Task: estimate the rev-vdW-DF2 result for the elementary step CH2C(CH)O* + * → CH2C(C)O* + H* on Ru(0001) (remark: not checked against measurements).
Answer: reaction energy (each species adsorbed separately) -0.27 eV